Simulation summary

NbNiGe(210) surface [Pnma] / RPBE / DFT (RPBE) adsorption energy for H*: -0.66 eV / DFT (RPBE) adsorption energy for S*: -1.93 eV / RPBE adsorption energy difference E<sub>ads</sub>(H) − E<sub>ads</sub>(S): 1.28 eV
Co<sub>2</sub>ZnSi(110) surface [Fm-3m] / RPBE / DFT (RPBE) adsorption energy for H*: -0.58 eV / RPBE adsorption energy of OH: 0.20 eV / RPBE adsorption energy of H relative to that of OH: -0.78 eV
WMn<sub>3</sub>B<sub>4</sub>(012) surface [Pm] / RPBE / DFT (RPBE) adsorption energy for H*: -0.416 eV / RPBE adsorption energy of CO: -1.36 eV / RPBE adsorption energy of H relative to that of CO: 0.95 eV
Ti2WSi2 [P4/mbm] / RPBE / DFT (RPBE) adsorption energy for H*: -1.07 eV / RPBE adsorption energy of OH: -1.539 eV / RPBE adsorption energy of H relative to that of OH: 0.47 eV
η-Hf<sub>3</sub>N<sub>2</sub>(0001) surface [R-3m], slab: large / RPBE / DFT (RPBE) adsorption energy for H*: -1.19 eV
La9Sb5O5 [P4/n], (001) surface / RPBE / DFT (RPBE) adsorption energy for H*: -0.11 eV
In<sub>2</sub>AsP(112) surface [P-4m2] / RPBE / DFT (RPBE) adsorption energy for H*: 0.31 eV
CrB-type NbB [Cmcm], (010) surface / RPBE / DFT (RPBE) adsorption energy for H*: -0.79 eV
MnNiSi<sub>2</sub>(100) surface [P2<sub>1</sub>] / RPBE / DFT (RPBE) adsorption energy for H*: -0.04 eV / DFT (RPBE) adsorption energy for O*: -0.04 eV / RPBE adsorption energy difference E<sub>ads</sub>(H) − E<sub>ads</sub>(O): 0.00 eV
La<sub>2</sub>PdGa<sub>7</sub>(112) surface [P4mm] / RPBE / DFT (RPBE) adsorption energy for H*: -0.07 eV / DFT (RPBE) adsorption energy for S*: -1.57 eV / RPBE adsorption energy difference E<sub>ads</sub>(H) − E<sub>ads</sub>(S): 1.50 eV
Fe<sub>6</sub>CoGe(0001) surface [R-3m] / RPBE / DFT (RPBE) adsorption energy for H*: -0.37 eV / RPBE adsorption energy of CH<sub>3</sub>: 1.03 eV / RPBE adsorption energy of H relative to that of CH<sub>3</sub>: -1.39 eV
Pd<sub>3</sub>Te<sub>2</sub>(110) surface [Cmcm] / RPBE / DFT (RPBE) adsorption energy for H*: 0.02 eV / RPBE adsorption energy of OOH: 4.557 eV / RPBE adsorption energy of H relative to that of OOH: -4.54 eV
Nb<sub>21</sub>S<sub>8</sub>(110) surface [I4/m] / RPBE / DFT (RPBE) adsorption energy for H*: -1.15 eV
HfCu<sub>2</sub>(10-11) surface [P6/mmm] / RPBE / DFT (RPBE) adsorption energy for H*: -0.474 eV
hexagonal Pd<sub>2</sub>Ge(11-21) surface [P-62m] / RPBE / DFT (RPBE) adsorption energy for H*: -0.28 eV
CrGa4 [Im-3m], (110) surface / RPBE / DFT (RPBE) adsorption energy for H*: -0.50 eV
Pt<sub>2</sub>CdH<sub>2</sub>(101) surface [I4/mmm] / RPBE / DFT (RPBE) adsorption energy for H*: -0.02 eV
Zn<sub>4</sub>Se<sub>3</sub>S(11-20) surface [R3m] / RPBE / DFT (RPBE) adsorption energy for H*: 1.75 eV
PrRhAl(101) surface [Pnma] / RPBE / DFT (RPBE) adsorption energy for H*: -0.462 eV / RPBE adsorption energy of CO: -1.53 eV / RPBE adsorption energy of H relative to that of CO: 1.07 eV
LiPdPt<sub>6</sub>(111) surface [Fm-3m] / RPBE / DFT (RPBE) adsorption energy for H*: -0.46 eV / DFT (RPBE) adsorption energy for O*: 1.08 eV / RPBE adsorption energy difference E<sub>ads</sub>(H) − E<sub>ads</sub>(O): -1.55 eV
Ba<sub>5</sub>As<sub>3</sub>(0001) surface [P6<sub>3</sub>/mcm] / RPBE / DFT (RPBE) adsorption energy for H*: -0.60 eV / RPBE adsorption energy of CH<sub>3</sub>: 0.24 eV / RPBE adsorption energy of H relative to that of CH<sub>3</sub>: -0.84 eV
C11b WSi<sub>2</sub>(110) surface / RPBE / DFT (RPBE) adsorption energy for H*: -0.28 eV / RPBE adsorption energy of OH: -0.50 eV / RPBE adsorption energy of H relative to that of OH: 0.22 eV
Fe<sub>3</sub>CoB<sub>4</sub>(211) surface [Amm2], slab: large / RPBE / DFT (RPBE) adsorption energy for H*: -0.17 eV / RPBE adsorption energy of CO: -1.27 eV / RPBE adsorption energy of H relative to that of CO: 1.11 eV
Cu<sub>6</sub>TiVSe<sub>8</sub>(100) surface [F-43m] / RPBE (remark: relaxed again to a volume 9% larger than its try's) / DFT (RPBE) adsorption energy for H*: 0.31 eV / RPBE adsorption energy of OH: 0.62 eV / RPBE adsorption energy of H relative to that of OH: -0.31 eV